{"compound": "Au in contact with Ge(110)", "method": "r2SCAN", "interface energy [J/m²]": 0.59}
{"compound": "V2O5(001) [P21/m] covered by ZrO2(101) [P42/nmc]", "method": "r2SCAN+rVV10", "work of separation [J/m²]": 0.51, "shortest distance across [Å]": 2.32, "interface dipole [eV]": 0.07}
{"compound": "Pt(001) contact on GaN(0001) with Ga replaced by Be at the interface", "system": "0.71×10¹⁴ per cm²", "method": "r2SCAN", "remark": "the reference site may not be converged; an idealized interface; this method failed its lab check on Si and Ge", "segregation energy (from the interior of GaN) [eV]": -0.32}
{"compound": "Fm-3m ZrN(100) on P63/mmc InGaO3(10-12)", "method": "r2SCAN+rVV10", "remark": "this method failed a lab check: work of separation", "work of separation [J/m²]": 2.74}
{"compound": "Hf5Si3 on Si(111), with segregated Te", "method": "r2SCAN", "interface energy [J/m²]": 1.09}
{"compound": "Zn3Al on top of HfO2", "method": "r2SCAN with HSE06 band edges", "remark": "a learned potential made the glass; doubtful", "hole barrier [eV]": 4.188}
{"compound": "O_i at the NiSi2(111)/Si(111) interface, type B", "system": "1.95×10¹⁴ per cm²", "method": "r2SCAN", "remark": "an idealized interface; this method failed its lab check", "energy relative to the main interface site (as an interstitial, in the interior of Si) [eV]": -0.11, "energy relative to the main interface site (as an interstitial, in the interface) [eV]": 0.00, "energy relative to the main interface site (as an interstitial, in the interior of NiSi2) [eV]": 1.40}
{"compound": "Nb6C5 in contact with AlGaN2(10-10)", "method": "r2SCAN with HSE06 band edges", "remark": "this method failed its lab check", "electron barrier [eV]": 1.58, "hole barrier [eV]": 2.60}
{"compound": "Ho2O2Se(0001) [P-3m1] covered by LaH2(110) [Fm-3m]", "method": "r2SCAN+rVV10", "shortest distance across [Å]": 2.22, "interface dipole [eV]": -0.73}
{"compound": "PbSnO3/SrZr0.75Hf0.25O3 interface (substrate: SrHf0.75Ti0.25O3(001))", "method": "a dielectric-dependent hybrid + SOC", "hole barrier from the first layer into the second [eV]": 1.072, "calculated first layer's gap [eV]": 3.019, "calculated second layer's gap [eV]": 6.002}
{"compound": "Im-3m W(110) on I-42d CuInSe2(101)", "method": "r2SCAN+rVV10", "remark": "this method failed a lab check: work of separation", "work of separation [J/m²]": 2.50}
{"compound": "amorphous Ti0.9Y0.1O1.95 on 4H-SiC", "method": "dielectric-dependent PBE0", "remark": "a learned potential made the glass", "calculated insulator gap [eV]": 4.659}